First-principles data

Crystal  Symmetry  System  Method  Remark  Result
MgZn3Te3Se  Amm2  -  AK13  -  electron effective mass 0.21 m_0
cubic calcium metasilicate perovskite  #221  ε = +2% along [001], all other strain components zero  HSE  -  minimum optical phonon frequency ω_min at the Γ point (imaginary modes negative) 205.6 cm-1
Sc6Sn2N  #164  -  GGA-PBEsol  without LO-TO splitting  highest Γ-point phonon frequency 482 cm-1
LuAgF4  #123  -  TASK  doubtful  direction-averaged hole mass mh (harmonic mean) 8.087 m_0
Cs4BiAsSb4  Fmm2  -  GGA-PBEsol  -  Debye temperature (elastic) 80.48 K
BaMnGa2Ge  P4/mmm  +2.4% biaxial strain in the (100) plane  r²SCAN  -  electronic density of states near the Fermi level (within about 0.2 eV) 0.427 states/eV per atom; strain energy per atom 15.06 meV per atom; mean in-plane stress σ∥ (positive = tensile) 4.532 GPa
potassium metagallate  #164  -  r²SCAN  doubtful  direction-averaged hole mass mh (harmonic mean) 1.331 m_0
ScSbO4  #14  -  r²SCAN  -  atomic volume 12 Å3/atom
Cd3SSeTe  #44  -  GGA-PBEsol  -  electron effective mass 0.06 m_0
MnCu2Ga  #123  -  r²SCAN  not the ground state; without LO-TO splitting  highest Γ-point phonon frequency 247 cm-1
Lu4Cu4O4SSe3  #99  -  DD-RSH-CAM+SOC  -  calculated lowest direct bandgap 2.893 eV
Sr2AuP  #225  -  GGA-PBEsol  -  electron effective mass 0.13 m_0
Cr2NiPt5  #139  -  r²SCAN  -  net magnetization 0.9 μB/atom
Ag2CoSn  #194  -  r²SCAN  -  electronic density of states near the Fermi level (within about 0.2 eV) 0.509 states/eV per atom; spin polarisation near the Fermi level -32.89 %
MoPd3  P63/mmc  -  SOGGA11  -  electronic density of states near the Fermi level (within about 0.4 eV) 0.970 states/eV per atom; Hill-averaged shear modulus GH 76.56 GPa; isotropic Young's modulus in the Voigt–Reuss–Hill (VRH) scheme 203.4 GPa; elastic constant C11 318.0 GPa; elastic constant C12 149.7 GPa; elastic constant C13 125.2 GPa
HfSiC2  #186  -  PET-MAD-S 1.6 (machine-learned potential)  -  minimum optical phonon frequency ω_min at the Γ point (imaginary modes negative) 63.39 cm-1; Tr(κL)/3 at room temperature 41.76 W m⁻¹ K⁻¹; lattice contribution to the thermal conductivity normal to the c axis at room temperature 48.31 W m⁻¹ K⁻¹; lattice thermal conductivity parallel to c (300 K) 28.64 W m⁻¹ K⁻¹; average lattice thermal conductivity of the isotopically pure crystal at room temperature 43.13 W m⁻¹ K⁻¹